Q: What does PBE+D3(BJ) give for wurtzite GaAs (space group P63mc) (+2.4% biaxial strain in the (0001) plane)?
A: The lowest optical phonon at the zone centre (negative if imaginary) is 52.19 cm⁻¹.